Relaxed structures from a DFT study of O on C's site at the Si core of the Frank partial of vacancy type in SiC (P63mc)

They can include metastable forms and reference structures, such as a clean host or a free molecule. Learned potentials proposed many of the starting structures, and made any amorphous part.

The defect in the dipole's cell (C359OSi360), relaxed in r2SCAN:
720
Lattice="15.9459 -19.0004 0.0069 16.0182 19.0004 0.1043 0 0 12.3107" pbc="T T T"
C 15.936 -9.075 0.031
Si 19.475 -8.431 0.046
C 14.197 -6.489 0.047
C 21.255 -8.991 0.052
Si 24.798 -8.034 0.067
C 19.485 -6.542 0.064
Si 15.982 -5.929 0.061
Si 21.24 -5.857 0.068
C 16.031 -4.059 0.09
C 21.259 -3.988 0.082
C 10.709 -3.709 0.063
Si 17.795 -3.436 0.091
Si 12.549 -3.336 0.093
C 17.871 -1.564 0.117
Si 16.13 -0.934 0.134
Si 21.339 -0.902 0.102
C 8.987 2.865 0.116
C 14.289 3.411 0.146
C 19.482 3.423 0.123
Si 10.732 3.747 0.146
Si 21.242 3.984 0.115
Si 16.028 4.057 0.131
C 10.688 5.606 0.11
Si 7.118 5.748 0.066
C 21.275 5.846 0.098
C 16.009 5.931 0.109
Si 12.457 6.376 0.11
Si 17.77 6.57 0.101
C 7.128 7.657 0.065
C 12.468 8.256 0.093
C 17.769 8.463 0.085
Si 10.66 8.684 0.086
Si 15.992 9.078 0.087
C 10.663 10.568 0.07
C 12.69 -1.511 0.17
Si 10.98 -0.87 0.223
C 16.113 0.931 0.155
C 21.212 0.919 0.173
Si 14.381 1.551 0.183
Si 19.497 1.551 0.156
C 11.041 0.919 0.281
Si 9.221 1.024 0.391
Si 6.355 0.23 1.225
C 7.999 -3.319 1.408
Si 4.458 -2.307 1.427
C 4.493 -0.357 1.355
Si 0.793 0.323 1.448
C 16.783 -16.754 1.486
C 18.619 -14.2 1.526
C 13.226 -14.052 1.517
Si 15.029 -13.495 1.524
Si 20.407 -13.516 1.55
C 15.04 -11.575 1.547
C 9.731 -11.108 1.527
Si 13.285 -10.827 1.541
C 7.946 -8.391 1.506
Si 11.514 -8.15 1.541
C 6.166 -5.676 1.481
Si 7.971 -5.226 1.465
C 2.629 -2.903 1.458
C 6.349 2.286 1.481
Si 2.666 2.878 1.479
C 20.402 -11.586 1.575
Si 18.609 -10.994 1.563
C 18.6 -9.094 1.579
C 13.266 -8.934 1.556
C 23.926 -8.742 1.603
Si 16.831 -8.456 1.575
Si 22.122 -8.297 1.595
C 16.846 -6.567 1.597
C 22.125 -6.424 1.605
C 11.52 -6.267 1.556
Si 18.612 -5.934 1.605
Si 13.34 -5.833 1.587
Si 23.872 -5.688 1.603
C 18.649 -4.062 1.626
C 13.398 -3.983 1.628
C 23.859 -3.856 1.604
Si 15.183 -3.417 1.635
Si 20.398 -3.399 1.625
Si 9.818 -3.012 1.605
Si 25.505 -2.929 1.598
C 29.112 -2.934 1.596
C 20.491 -1.542 1.645
Si 24.224 -1.026 1.597
C 30.895 -0.308 1.577
Si 27.237 0.52 1.632
C 27.34 2.48 1.603
Si 29.183 3.011 1.603
Si 8.037 3.309 1.63
C 22.109 3.324 1.642
Si 23.883 3.772 1.597
C 8.029 5.22 1.616
C 23.936 5.626 1.608
C 18.639 5.931 1.641
Si 25.755 5.99 1.62
Si 9.777 6.099 1.642
Si 15.125 6.537 1.646
Si 20.416 6.503 1.633
C 9.797 7.984 1.626
Si 7.983 8.378 1.606
C 15.123 8.424 1.629
C 20.418 8.387 1.62
Si 23.995 8.717 1.616
Si 13.329 8.943 1.628
Si 18.656 9.075 1.621
C 13.319 10.844 1.612
C 18.643 10.974 1.608
Si 11.511 11.302 1.608
Si 22.203 11.412 1.605
Si 16.86 11.632 1.608
C 11.497 13.22 1.6
C 16.843 13.555 1.595
Si 13.22 14.087 1.597
Si 18.641 14.172 1.585
Si 14.975 16.752 1.58
C 15.276 -1.553 1.674
Si 13.549 -0.915 1.706
Si 18.727 -0.935 1.658
C 13.563 0.927 1.735
C 18.666 0.926 1.687
Si 22.199 1.46 1.695
Si 16.941 1.562 1.693
C 11.676 3.322 1.696
C 16.889 3.44 1.671
Si 13.407 3.991 1.682
Si 18.636 4.055 1.661
C 13.37 5.843 1.653
C 9.949 -1.18 1.792
O 25.434 0.33 1.808
Si 11.825 1.507 1.794
C 8.763 -0.07 2.04
C 7.282 -0.562 2.61
Si 7.181 -2.512 2.903
Si 3.568 0.305 2.929
C 14.044 -16.694 3.033
Si 15.877 -16.097 3.032
Si 8.848 -7.852 3.044
C 8.833 -5.952 3.022
Si 5.314 -4.949 3.013
C 5.346 -3.004 2.975
C 1.721 -0.325 2.974
C 3.587 2.238 3.008
Si 5.405 2.909 3.03
C 15.915 -14.173 3.058
Si 17.715 -13.555 3.068
Si 12.384 -13.301 3.061
C 17.718 -11.636 3.095
C 12.386 -11.387 3.078
Si 15.943 -10.97 3.09
Si 21.266 -10.881 3.121
Si 10.638 -10.573 3.067
C 15.936 -9.075 3.107
C 21.255 -8.991 3.127
C 10.601 -8.681 3.074
Si 14.179 -8.367 3.101
Si 19.475 -8.431 3.123
Si 24.799 -8.033 3.143
C 14.197 -6.489 3.123
C 19.485 -6.542 3.141
C 24.801 -6.157 3.141
Si 15.983 -5.929 3.138
Si 21.24 -5.857 3.146
Si 10.661 -5.573 3.095
Si 26.521 -5.256 3.142
C 10.709 -3.709 3.14
Si 23 -3.297 3.144
C 26.493 -3.317 3.139
Si 28.17 -2.338 3.139
C 23.175 -1.392 3.142
C 28.091 -0.274 3.133
Si 29.983 0.355 3.126
C 24.723 3.074 3.124
C 5.384 4.873 3.081
Si 7.118 5.749 3.143
Si 23.078 6.318 3.149
C 7.128 7.657 3.142
C 10.663 10.569 3.147
C 21.306 10.843 3.145
Si 14.176 11.552 3.149
Si 19.54 11.584 3.144
C 14.149 13.494 3.138
C 19.53 13.505 3.127
Si 15.931 14.186 3.132
C 15.906 16.116 3.118
Si 17.731 16.75 3.101
C 16.032 -4.059 3.168
C 21.262 -3.988 3.158
Si 17.796 -3.436 3.17
Si 12.549 -3.336 3.171
C 17.872 -1.565 3.196
C 12.69 -1.511 3.247
Si 16.131 -0.935 3.213
Si 21.351 -0.904 3.187
C 16.116 0.93 3.237
C 21.257 0.914 3.226
Si 24.378 1.272 3.241
Si 19.529 1.544 3.214
C 8.987 2.865 3.194
Si 26.55 3.316 3.153
C 14.29 3.411 3.224
C 19.493 3.417 3.194
Si 10.731 3.747 3.223
Si 21.258 3.964 3.184
Si 16.029 4.057 3.209
C 26.608 5.239 3.157
C 10.687 5.606 3.188
C 21.281 5.834 3.166
C 16.009 5.931 3.187
Si 12.457 6.377 3.188
Si 17.77 6.57 3.178
C 23.079 8.196 3.153
C 12.467 8.256 3.171
C 17.768 8.463 3.163
Si 10.659 8.685 3.163
Si 21.323 8.951 3.155
Si 15.992 9.078 3.164
C 15.975 10.981 3.15
Si 10.979 -0.87 3.301
Si 14.383 1.55 3.263
C 11.04 0.919 3.359
Si 9.221 1.023 3.469
Si 6.355 0.23 4.303
C 4.492 -0.357 4.433
Si 7.971 -5.226 4.543
C 7.998 -3.319 4.486
C 2.629 -2.902 4.536
Si 4.458 -2.306 4.505
Si 0.796 0.324 4.528
C 16.786 -16.753 4.564
C 18.619 -14.199 4.603
C 13.24 -14.036 4.596
Si 15.036 -13.486 4.602
Si 20.408 -13.516 4.627
C 15.045 -11.569 4.625
C 9.734 -11.101 4.604
Si 18.609 -10.994 4.64
Si 13.288 -10.822 4.619
C 13.267 -8.931 4.634
C 7.946 -8.39 4.583
Si 11.514 -8.149 4.619
C 11.52 -6.266 4.634
C 6.165 -5.676 4.559
C 25.337 0.448 4.635
C 6.348 2.286 4.559
Si 2.667 2.879 4.557
C 20.403 -11.585 4.652
C 18.6 -9.094 4.656
C 23.926 -8.742 4.68
Si 16.831 -8.456 4.653
Si 22.12 -8.301 4.672
C 16.846 -6.567 4.674
C 22.12 -6.432 4.683
Si 18.612 -5.935 4.682
Si 13.34 -5.833 4.665
Si 23.866 -5.702 4.682
C 18.65 -4.063 4.703
C 13.398 -3.984 4.705
C 23.847 -3.88 4.683
Si 15.182 -3.418 4.712
Si 20.4 -3.4 4.703
Si 9.817 -3.012 4.683
Si 25.5 -2.966 4.686
C 29.117 -2.935 4.675
C 20.495 -1.543 4.724
Si 24.241 -1.086 4.688
Si 18.734 -0.935 4.734
C 30.906 -0.307 4.658
Si 27.223 0.532 4.671
C 27.383 2.523 4.682
Si 29.197 3.03 4.684
Si 8.037 3.309 4.707
C 22.103 3.349 4.724
C 16.894 3.439 4.746
Si 23.885 3.794 4.682
Si 18.643 4.051 4.733
C 8.029 5.22 4.694
C 23.94 5.641 4.683
C 13.37 5.843 4.73
C 18.642 5.929 4.716
Si 25.76 6 4.697
Si 9.777 6.099 4.719
Si 15.124 6.537 4.723
Si 20.419 6.498 4.705
C 9.797 7.984 4.704
Si 7.983 8.378 4.683
C 15.122 8.424 4.706
C 20.42 8.384 4.694
Si 23.996 8.719 4.692
Si 13.329 8.943 4.706
Si 18.657 9.074 4.697
C 13.319 10.844 4.69
C 18.643 10.974 4.685
Si 11.511 11.304 4.684
Si 22.203 11.413 4.682
Si 16.86 11.632 4.686
C 11.496 13.222 4.675
C 16.843 13.555 4.673
Si 13.221 14.088 4.676
Si 18.64 14.172 4.663
Si 14.979 16.753 4.659
C 15.275 -1.554 4.751
Si 13.548 -0.915 4.783
C 13.562 0.926 4.813
C 18.694 0.928 4.759
Si 22.208 1.489 4.775
Si 16.957 1.562 4.767
C 11.676 3.322 4.773
Si 13.407 3.991 4.759
C 9.949 -1.18 4.87
Si 11.824 1.507 4.871
C 8.762 -0.07 5.118
C 7.282 -0.562 5.688
Si 7.181 -2.512 5.98
Si 3.567 0.306 6.008
C 14.05 -16.691 6.112
Si 15.879 -16.096 6.111
C 15.918 -14.171 6.137
Si 17.716 -13.554 6.147
Si 12.387 -13.295 6.138
Si 10.639 -10.57 6.145
Si 8.848 -7.851 6.122
C 8.833 -5.951 6.099
Si 5.314 -4.949 6.091
C 5.346 -3.004 6.053
C 1.721 -0.325 6.054
Si 24.498 1.261 6.115
C 3.587 2.238 6.086
Si 5.405 2.909 6.108
C 17.72 -11.635 6.173
C 12.388 -11.382 6.155
Si 15.945 -10.968 6.169
Si 21.266 -10.882 6.199
C 15.937 -9.073 6.186
C 21.254 -8.994 6.206
C 10.601 -8.679 6.152
Si 14.179 -8.366 6.179
Si 19.474 -8.433 6.201
Si 24.799 -8.036 6.221
C 14.197 -6.488 6.202
C 19.482 -6.545 6.219
C 24.801 -6.164 6.22
Si 15.983 -5.929 6.216
Si 21.237 -5.863 6.224
Si 10.661 -5.573 6.172
Si 26.523 -5.262 6.223
C 16.032 -4.059 6.245
C 21.255 -3.998 6.237
C 10.709 -3.709 6.218
Si 17.796 -3.436 6.246
Si 12.549 -3.337 6.248
Si 22.992 -3.313 6.225
C 26.498 -3.331 6.222
Si 28.168 -2.331 6.214
C 23.158 -1.421 6.22
C 28.095 -0.271 6.201
Si 29.976 0.355 6.201
C 24.715 3.098 6.21
Si 26.552 3.328 6.223
C 5.384 4.873 6.159
C 26.609 5.251 6.235
Si 7.118 5.748 6.221
C 21.279 5.843 6.245
Si 23.076 6.325 6.226
C 7.128 7.657 6.22
C 23.079 8.201 6.23
C 12.468 8.255 6.248
C 17.769 8.463 6.239
Si 10.66 8.684 6.241
Si 21.323 8.953 6.231
Si 15.992 9.078 6.241
C 10.664 10.567 6.224
C 21.305 10.845 6.222
C 15.975 10.982 6.228
Si 14.176 11.553 6.227
Si 19.54 11.585 6.221
C 14.149 13.494 6.216
C 19.529 13.506 6.205
Si 15.931 14.187 6.21
C 15.906 16.117 6.198
Si 17.73 16.75 6.18
C 17.873 -1.564 6.271
C 12.69 -1.511 6.325
Si 16.132 -0.935 6.288
Si 21.358 -0.905 6.266
C 16.12 0.93 6.308
C 21.28 0.919 6.319
Si 19.542 1.547 6.299
Si 14.385 1.55 6.338
C 8.986 2.865 6.271
C 14.291 3.411 6.3
C 19.492 3.42 6.273
Si 10.731 3.747 6.301
Si 21.253 3.976 6.26
Si 16.03 4.057 6.283
C 10.688 5.606 6.266
C 16.009 5.931 6.263
Si 12.457 6.376 6.266
Si 17.771 6.57 6.253
Si 10.979 -0.87 6.379
C 11.04 0.919 6.436
Si 9.22 1.023 6.546
Si 6.355 0.23 7.381
C 4.492 -0.357 7.512
C 16.786 -16.753 7.643
C 6.165 -5.676 7.636
Si 7.971 -5.226 7.621
C 7.998 -3.319 7.564
C 2.629 -2.902 7.615
Si 4.458 -2.306 7.583
Si 0.792 0.324 7.607
C 6.348 2.286 7.637
Si 2.666 2.879 7.635
C 18.619 -14.199 7.682
C 13.238 -14.037 7.673
Si 15.035 -13.487 7.68
Si 20.408 -13.517 7.706
C 15.045 -11.569 7.703
C 20.403 -11.586 7.73
C 9.733 -11.099 7.682
Si 18.609 -10.995 7.719
Si 13.288 -10.822 7.698
C 18.599 -9.095 7.735
C 13.267 -8.931 7.712
Si 16.831 -8.456 7.731
C 7.946 -8.388 7.661
Si 22.119 -8.304 7.75
Si 11.514 -8.148 7.698
C 11.52 -6.266 7.712
Si 13.34 -5.833 7.743
Si 24.229 -1.095 7.741
C 30.899 -0.306 7.738
C 25.303 0.446 7.66
Si 27.207 0.526 7.724
Si 23.879 3.8 7.749
Si 18.64 14.173 7.741
Si 14.976 16.755 7.738
C 23.926 -8.744 7.758
C 16.845 -6.567 7.753
C 22.119 -6.436 7.761
Si 18.61 -5.935 7.76
Si 23.866 -5.709 7.76
C 18.647 -4.063 7.781
C 13.398 -3.983 7.783
C 23.846 -3.89 7.762
Si 15.183 -3.418 7.789
Si 20.396 -3.401 7.779
Si 9.817 -3.012 7.76
Si 25.497 -2.972 7.761
C 29.114 -2.933 7.754
C 15.276 -1.554 7.827
C 20.489 -1.542 7.8
Si 18.729 -0.935 7.81
C 18.685 0.928 7.833
Si 16.951 1.562 7.841
C 27.374 2.521 7.755
Si 29.192 3.028 7.758
Si 8.037 3.308 7.785
C 16.89 3.439 7.822
C 22.093 3.359 7.805
Si 13.408 3.991 7.836
Si 18.637 4.055 7.807
C 8.029 5.22 7.772
C 23.935 5.647 7.76
C 13.371 5.842 7.807
C 18.64 5.932 7.793
Si 25.756 6.003 7.773
Si 9.777 6.099 7.797
Si 15.125 6.537 7.8
Si 20.414 6.508 7.779
C 9.798 7.984 7.782
Si 7.983 8.377 7.761
C 15.124 8.423 7.784
C 20.418 8.391 7.771
Si 23.995 8.722 7.77
Si 13.33 8.942 7.784
Si 18.656 9.076 7.775
C 13.32 10.843 7.768
C 18.642 10.975 7.763
Si 11.512 11.301 7.762
Si 22.203 11.413 7.76
Si 16.859 11.633 7.764
C 11.497 13.217 7.755
C 16.842 13.555 7.751
Si 13.219 14.089 7.754
C 9.949 -1.18 7.948
Si 13.549 -0.915 7.86
C 13.563 0.927 7.888
Si 11.825 1.507 7.948
Si 22.183 1.505 7.895
C 11.677 3.322 7.85
C 8.763 -0.07 8.196
C 7.282 -0.562 8.765
C 5.346 -3.004 9.131
Si 7.181 -2.512 9.058
C 1.717 -0.325 9.133
Si 3.566 0.305 9.086
Si 24.467 1.269 9.112
C 14.043 -16.693 9.189
Si 15.875 -16.098 9.188
C 15.915 -14.173 9.214
Si 17.714 -13.555 9.225
Si 12.383 -13.299 9.214
C 12.385 -11.386 9.232
Si 15.944 -10.969 9.247
Si 10.638 -10.572 9.224
C 10.601 -8.68 9.231
Si 8.847 -7.852 9.2
C 8.833 -5.952 9.178
Si 5.314 -4.949 9.169
C 3.586 2.237 9.165
Si 5.404 2.909 9.186
C 5.383 4.873 9.237
C 17.719 -11.636 9.252
Si 21.266 -10.883 9.278
C 15.937 -9.074 9.264
C 21.254 -8.994 9.284
Si 14.179 -8.367 9.258
Si 19.474 -8.433 9.279
Si 24.799 -8.037 9.3
C 14.196 -6.489 9.28
C 19.482 -6.545 9.297
C 24.801 -6.165 9.3
Si 15.982 -5.929 9.294
Si 21.236 -5.863 9.3
Si 10.661 -5.573 9.251
Si 26.523 -5.266 9.3
C 16.031 -4.059 9.323
C 21.252 -3.998 9.314
C 10.709 -3.709 9.296
Si 17.795 -3.436 9.324
Si 12.549 -3.336 9.326
Si 22.989 -3.314 9.297
C 26.495 -3.336 9.297
Si 28.16 -2.332 9.29
C 17.871 -1.563 9.349
C 23.149 -1.419 9.289
Si 21.349 -0.91 9.34
C 28.061 -0.271 9.282
Si 29.959 0.355 9.278
C 8.987 2.865 9.349
C 24.697 3.095 9.277
Si 26.541 3.322 9.293
C 19.48 3.424 9.349
Si 21.233 3.998 9.33
C 26.602 5.245 9.311
C 10.688 5.606 9.343
Si 7.118 5.748 9.299
C 16.01 5.931 9.341
C 21.272 5.857 9.319
Si 23.072 6.33 9.301
Si 12.457 6.376 9.343
Si 17.771 6.57 9.331
C 7.128 7.657 9.298
C 23.078 8.204 9.308
C 12.468 8.255 9.326
C 17.769 8.463 9.317
Si 10.66 8.684 9.319
Si 21.321 8.954 9.31
Si 15.992 9.078 9.319
C 10.664 10.566 9.302
C 21.304 10.845 9.301
C 15.975 10.982 9.305
Si 14.176 11.552 9.304
Si 19.539 11.585 9.299
C 14.148 13.495 9.294
C 19.529 13.506 9.283
Si 15.93 14.187 9.288
C 15.904 16.117 9.276
Si 17.729 16.75 9.258
C 12.69 -1.511 9.402
Si 16.13 -0.934 9.366
C 16.116 0.931 9.385
C 21.238 0.919 9.397
Si 14.383 1.551 9.415
Si 19.511 1.553 9.375
C 14.29 3.411 9.378
Si 10.732 3.747 9.378
Si 16.029 4.057 9.362
Si 10.979 -0.87 9.456
C 11.04 0.919 9.513
Si 9.221 1.023 9.624
Si 6.355 0.23 10.459
C 7.999 -3.319 10.641
C 4.492 -0.358 10.588
C 16.782 -16.754 10.721
C 13.232 -14.043 10.75
C 7.946 -8.39 10.739
C 6.165 -5.676 10.714
Si 7.971 -5.226 10.699
C 2.629 -2.903 10.692
Si 4.458 -2.307 10.66
Si 0.788 0.324 10.685
C 25.245 0.461 10.731
C 6.349 2.286 10.715
Si 2.665 2.878 10.713
C 18.618 -14.2 10.76
Si 15.031 -13.49 10.757
Si 20.407 -13.517 10.784
C 15.042 -11.572 10.78
C 20.402 -11.586 10.808
C 9.732 -11.106 10.76
Si 18.609 -10.995 10.797
Si 13.285 -10.826 10.776
C 18.6 -9.095 10.813
C 13.266 -8.934 10.791
C 23.926 -8.743 10.837
Si 16.831 -8.457 10.809
Si 22.119 -8.302 10.828
Si 11.514 -8.15 10.775
C 16.845 -6.567 10.831
C 22.119 -6.433 10.838
C 11.52 -6.267 10.79
Si 18.611 -5.935 10.838
Si 13.34 -5.833 10.821
Si 23.865 -5.704 10.838
C 23.843 -3.881 10.84
Si 9.818 -3.012 10.838
Si 25.499 -2.975 10.834
C 29.109 -2.932 10.831
Si 24.223 -1.108 10.803
C 30.884 -0.308 10.816
Si 27.163 0.538 10.805
C 27.363 2.513 10.829
Si 29.184 3.023 10.833
Si 23.857 3.805 10.811
C 8.029 5.22 10.85
C 23.929 5.647 10.837
Si 7.983 8.377 10.839
Si 23.994 8.718 10.849
C 13.32 10.843 10.846
C 18.643 10.975 10.841
Si 11.511 11.301 10.841
Si 22.203 11.412 10.838
Si 16.859 11.632 10.841
C 11.496 13.218 10.834
C 16.843 13.555 10.828
Si 13.218 14.088 10.831
Si 18.64 14.172 10.819
Si 14.971 16.753 10.815
C 18.647 -4.063 10.859
C 13.398 -3.983 10.861
Si 15.182 -3.417 10.867
Si 20.397 -3.402 10.856
C 15.276 -1.553 10.906
C 20.487 -1.544 10.876
Si 13.548 -0.915 10.938
Si 18.725 -0.933 10.889
C 18.673 0.931 10.915
Si 16.943 1.563 10.922
Si 8.037 3.308 10.863
C 11.676 3.322 10.928
C 16.889 3.44 10.903
C 22.062 3.386 10.872
Si 13.407 3.991 10.914
Si 18.636 4.056 10.891
C 13.371 5.843 10.886
C 18.64 5.932 10.873
Si 25.753 5.994 10.852
Si 9.777 6.099 10.875
Si 15.125 6.537 10.878
Si 20.415 6.505 10.864
C 9.797 7.984 10.86
C 15.123 8.423 10.862
C 20.419 8.388 10.852
Si 13.33 8.942 10.861
Si 18.656 9.075 10.854
C 9.949 -1.18 11.025
C 13.563 0.927 10.966
Si 11.825 1.507 11.026
Si 22.059 1.538 10.951
C 8.763 -0.07 11.273
C 7.282 -0.562 11.843
Si 24.168 1.345 11.98
Si 7.181 -2.512 12.136
Si 5.314 -4.949 12.246
C 5.347 -3.004 12.208
C 1.719 -0.326 12.208
Si 3.567 0.305 12.162
C 3.587 2.237 12.241
C 14.036 -16.696 12.266
Si 15.874 -16.099 12.265
C 15.912 -14.175 12.291
Si 17.713 -13.556 12.302
Si 12.375 -13.31 12.292
C 17.717 -11.637 12.329
C 12.381 -11.394 12.31
Si 15.942 -10.971 12.324
Si 10.636 -10.575 12.301
C 10.6 -8.682 12.308
Si 14.179 -8.368 12.335
Si 8.847 -7.853 12.278
C 8.833 -5.952 12.255
Si 10.661 -5.573 12.328
Si 5.405 2.909 12.263
C 24.683 3.072 12.341
C 5.384 4.872 12.315
Si 17.729 16.749 12.334
Si 21.266 -10.881 12.355
C 24.8 -6.16 12.377
Si 26.521 -5.264 12.379
Si 22.996 -3.297 12.379
C 26.491 -3.332 12.375
Si 28.154 -2.342 12.369
C 23.164 -1.384 12.369
C 28.008 -0.275 12.373
Si 29.959 0.358 12.36
Si 26.523 3.292 12.362
C 26.595 5.222 12.392
Si 23.075 6.32 12.387
C 23.078 8.197 12.388
Si 21.322 8.952 12.389
C 21.305 10.843 12.379
C 15.975 10.981 12.383
Si 14.176 11.552 12.382
Si 19.54 11.584 12.377
C 14.149 13.494 12.371
C 19.53 13.505 12.36
Si 15.931 14.186 12.365
C 15.904 16.116 12.352
